Simulation summary

CuUCl6 (Cm) by HSE06 -> calculated bandgap energy 2.54 eV
Sr<sub>3</sub>AuIn (C2/m) by r2SCAN -> elastic constant C<sub>44</sub> 17.8 GPa, elastic constant C<sub>55</sub> 11.7 GPa, elastic constant C<sub>66</sub> 14.4 GPa, elastic constant C<sub>15</sub> -3.0 GPa, elastic constant C<sub>25</sub> 0.5 GPa, elastic constant C<sub>35</sub> 0.8 GPa
Fe2RuGaC (P4/mmm) by r2SCAN + spin-orbit coupling -> magneto-crystalline anisotropy energy density K<sub>MCA</sub> 2.39 MJ/m³, magnetic anisotropy energy (MAE) 0.44 meV per magnetic atom
Sr<sub>2</sub>CaBiO<sub>6</sub> (P2<sub>1</sub>/c) by r2SCAN -> density of electronic states at ε<sub>F</sub> 0.48 per eV per atom
Li2PbThS4 (P2/m) by r2SCAN -> average electron effective mass 1.10 mₑ
ZnNi(CN)4 (P42/mcm) by r2SCAN -> effective mass of electrons in the (001) plane 2.2 mₑ, effective mass of electrons along the crystallographic c axis 7.9 mₑ
YNi<sub>4</sub>Sn (Cmmm) by r2SCAN -> ρλ along the worst axis 12.1 ×10⁻¹⁶ Ω m²
CaBi<sub>15</sub>Ti<sub>12</sub>O<sub>48</sub> (P1) by HSE06 -> calculated bandgap energy 0.88 eV
Ni3Pt2 (P-1) by r2SCAN -> G 86.3 GPa, Young's modulus 229 GPa, ν 0.33, density 14.8 g/cm^3, incompressibility K 219 GPa, universal anisotropy factor A<sub>U</sub> 0.61
C<sub>16</sub>H<sub>20</sub>S<sub>2</sub>Si<sub>2</sub> (P2<sub>1</sub>/c) by HSE06 -> calculated bandgap energy 2.99 eV
Fr<sub>2</sub>NaVCl<sub>6</sub> (Fm-3m) by r2SCAN+U+rVV10 -> net magnetic moment μ 0.20 μ_B/atom
C<sub>10</sub>H<sub>8</sub>Cu<sub>3</sub>I<sub>3</sub>N<sub>2</sub>S (P-1) by r2SCAN+rVV10 -> mean Bader charge on nitrogen atoms -1.35 e, mean Bader charge on hydrogen atoms 0.11 e, mean Bader charge on copper atoms 0.45 e, mean Bader charge on carbon atoms 0.22 e, mean Bader charge on sulfur atoms -0.29 e, mean Bader charge on iodine atoms -0.48 e
La<sub>4</sub>Ti<sub>9</sub>Si<sub>4</sub>O<sub>30</sub> (C2/m) by r2SCAN+U -> μ<sub>0M</sub> 0.084 T, electron spin polarisation at ε<sub>F</sub> 100 %
Ca<sub>3</sub>Cd<sub>2</sub>Tl (Cmmm) by r2SCAN -> mean Bader charge on calcium atoms 1.32 e, mean Bader charge on cadmium atoms -1.24 e, mean Bader charge on thallium atoms -1.48 e
SnBi<sub>3</sub> (Pmmn), tin-119 Mössbauer spectra by r2SCAN+rVV10 -> Sn isomer shift δ (vs. CaSnO<sub>3</sub> or SnO<sub>2</sub>) 2.57 mm/s, Mössbauer quadrupole splitting of tin -0.37 mm/s, V<sub>zz</sub>(Sn) 4.45 ×10²¹ V/m², η of the EFG at Sn 0.13
Ce<sub>4</sub>UO<sub>8</sub>S<sub>2</sub> (R-3m) by r2SCAN+rVV10 -> net magnetic moment μ 0.13 μ_B/atom